Computed values

compound & case & method & remark & electron energy at the peak of the ionisation cross section [eV] \\
\hline
gaseous S2 & name: disulfur & binary-encounter-Bethe (BEB) theory on G0W0 levels//ωB97X-D3(BJ) & not checked against measurements & 61 \\
gaseous GaMe2(SiH3) & name: dimethyl(silyl)gallium & binary-encounter-Bethe (BEB) theory on G0W0 levels//ωB97X-D3(BJ) & not checked against measurements & 66 \\
gaseous MgCpCl & name: chloro(cyclopentadienyl)magnesium & binary-encounter-Bethe (BEB) theory on G0W0 levels//ωB97X-D3(BJ) & not checked against measurements & 68 \\
gaseous c-C4HF7 & name: heptafluorocyclobutane & binary-encounter-Bethe (BEB) theory on G0W0 levels//ωB97X-D3(BJ) & not checked against measurements & 114 \\
gaseous BMe2(OEt) & name: ethoxydimethylborane & binary-encounter-Bethe (BEB) theory on G0W0 levels//ωB97X-D3(BJ) & not checked against measurements & 76 \\
gaseous ZnCl(hmds) & name: (bis(trimethylsilyl)amido)chlorozinc & binary-encounter-Bethe (BEB) theory on G0W0 levels//ωB97X-D3(BJ) & not checked against measurements & 72 \\
gaseous GaH3(OMe2) & name: (dimethyl ether)trihydridogallium & binary-encounter-Bethe (BEB) theory on G0W0 levels//ωB97X-D3(BJ) & not checked against measurements & 77 \\
gaseous GeCl3 & name: trichlorogermyl radical & binary-encounter-Bethe (BEB) theory on G0W0 levels//ωB97X-D3(BJ) & not checked against measurements & 66 \\